{"compound": "the reaction SiH3N(CH3)2* → SiH2N(CH3)2* + H* on Si-terminated TaSi2(10-12) precovered with 17.7 Ta per nm²", "system": "1.53 nm² cell", "method": "r²SCAN+rVV10//rev-vdW-DF2", "remark": "the same calculation in rev-vdW-DF2 missed its lab check on clean surfaces' barriers; an adsorbed state may be short-lived; it may split as it lands; the layer has a lower arrangement that the search missed", "Ea from the adsorbed reactant [eV]": 0.11}
{"compound": "the reaction CH3C(O)2CHC(CH3)O* → CH3C(O)2CHC(CH2)O* + H* on Rh(100)", "method": "rev-vdW-DF2", "remark": "this method missed its lab check", "Ea from the adsorbed reactant [eV]": 0.17}